Simulation summary

| formula | space group | case | method | remark | result |
|---|---|---|---|---|---|
| Y3Zn2Ga | P-3m1 | +1.6% biaxial strain in the (0001) plane | rMS-RPBEl | - | N(E) within ~0.2 eV of EF 0.817 states/eV per atom |
| orthorhombic Ru4Cu3Ag2 | #44 | - | mBEEF | - | N(E) within ~0.2 eV of EF 0.880 states/eV per atom |
| monoclinic WMo6 | #12 | - | r2SCAN | - | N(E) within ~0.2 eV of EF 0.574 states/eV per atom |
| trigonal Fe2Co | #164 | +2.4% isotropic strain within the (0001) plane | PBEsol | - | N(E) within ~0.2 eV of EF 0.666 states/eV per atom; Fermi-surface average of vF 4.090 10⁵ m/s; degree of spin polarisation around EF -47.29 %; largest on-site spin moment 2.544 μB; magneto-crystalline anisotropy energy per atom (positive values indicate an easy axis) 0.053 meV/atom; Ku 0.752 MJ/m³ |
| Hf5Al2N3 | R-3m | - | PBEsol | - | N(E) within ~0.2 eV of EF 0.341 states/eV per atom; arithmetic mean of the Voigt and Reuss shear moduli 125.5 GPa; VRH Young's modulus 305.4 GPa; elastic stiffness constant C11 348.4 GPa; elastic stiffness constant C12 90.74 GPa; elastic stiffness constant C13 110.6 GPa |
| cubic MoReIrGe | #216 | - | rSCAN | - | N(E) within ~0.2 eV of EF 1.019 states/eV per atom; Fermi-surface average of vF 2.854 10⁵ m/s |
| hexagonal Mo4AlGeC2 | #187 | +2.4% isotropic strain within the (10-10) plane | r2SCAN | - | N(E) within ~0.2 eV of EF 0.573 states/eV per atom; strain energy 17.79 meV/atom; average in-plane stress (tensile positive) 8.510 GPa |
| orthorhombic ZnPt4Ni2Pd2 | #44 | - | r2SCAN | - | N(E) within ~0.2 eV of EF 0.688 states/eV per atom; degree of spin polarisation around EF -29.66 %; largest on-site spin moment 1.030 μB |
| orthorhombic YCoAl2 | #63 | - | PBEsol | - | N(E) within ~0.2 eV of EF 0.744 states/eV per atom; arithmetic mean of the Voigt and Reuss shear moduli 48.08 GPa; VRH Young's modulus 123.5 GPa; Hill-averaged Poisson ratio 0.285; polycrystalline longitudinal sound velocity 5.723 km/s; polycrystalline transverse sound velocity 3.139 km/s |
| tetragonal ScPt2Co | #123 | - | HSE06 | - | N(E) within ~0.2 eV of EF 0.263 states/eV per atom; degree of spin polarisation around EF -50.27 %; largest on-site spin moment 2.204 μB |
| cubic LiIn7 | #225 | - | r2SCAN-L | doubtful | N(E) within ~0.2 eV of EF 0.425 states/eV per atom |
| tetragonal Ti2Fe2In | #127 | - | r2SCAN | doubtful | N(E) within ~0.2 eV of EF 0.660 states/eV per atom; degree of spin polarisation around EF -3.60 %; largest on-site spin moment 2.315 μB |